Computed values

| formula | space group | system | functional | remark | ²⁹Si isotropic hf coupling (Axx + Ayy + Azz)/3 [MHz] | anisotropic part b of the silicon-29 hyperfine interaction (where A∥ = a + 2b) [MHz] |
|---|---|---|---|---|---|---|
| β-N4Si3 | P6_3/m | pair made of a vacancy on the N sublattice and Hf substituting for Si, charge 0, spin 1/2, on the N site with 3 Si at a mean 1.73 Å, about Cs symmetry, nucleus: Si with 3 N at 1.72 to 1.79 Å, 2.66 Å from the atom with the most spin | DD-PBE0 on HSE06 geometries | the isotropic part lacks core polarization | -317 | -25.1 |
| c-Si | - | pair made of substitutional Te and substitutional Au, charge +1, spin 1, about C3v symmetry, nucleus: Si with 4 Si at 2.35 to 2.36 Å, 5.92 Å from the atom with the most spin, mean of 6 alike | PBEsol on HSE06 geometries | the ground state is unsure; the isotropic part lacks core polarization | -9.95 | -2.16 |
| N2OSi2 | Cmc2_1 | Mn substituting for Si, charge -2, spin 5/2, about C1 symmetry, nucleus: Si with 1 O at 1.56 Å and 3 N at 1.75 Å, 3.13 Å from the atom with the most spin | PBEsol on HSE06 geometries | the isotropic part lacks core polarization | -6.54 | -0.49 |
| 4H-CSi | - | pair made of F at an interstitial site and a Si-on-C antisite, 4H polytype, charge 0, spin 1/2, on the hexagonal site of C, about Cs symmetry, nucleus: Si with 3 C at 1.87 to 1.88 Å and 1 Si at 2.18 Å, 2.18 Å from the atom with the most spin, mean of 2 alike | r²SCAN on HSE06 geometries | this charge is never the stable one; the isotropic part lacks core polarization | -4.03 | -2.76 |
| zinc-blende Si0.5Ge0.5 | - | Ni substituting for Si, an ordered alloy, charge -1, spin 1/2, about Cs symmetry, nucleus: Si with 4 Ge at 2.40 to 2.43 Å, 3.96 Å from the atom with the most spin, mean of 2 alike | r²SCAN on HSE06 geometries | not the lowest state that a search found; not HSE06's ground state; the isotropic part lacks core polarization | 8.18 | 1.04 |
| low quartz (O2Si) | - | pair made of F at an interstitial site and S substituting for O, charge 0, spin 1/2, about C1 symmetry, nucleus: Si with 3 O at 1.60 to 1.61 Å and 1 S at 2.09 Å, 2.09 Å from the atom with the most spin | PBEsol on HSE06 geometries | the isotropic part lacks core polarization | 25.7 | -0.57 |
| zinc-blende AsGa | - | pair made of Zn substituting for Ga and Si substituting for As, charge -1, spin 1/2, about C3v symmetry, nucleus: Si with 3 Ga at 2.38 Å and 1 Zn at 2.55 Å, part of the defect and with the most spin | DD-PBE0 on HSE06 geometries | the isotropic part lacks core polarization | -33.0 | -40.7 |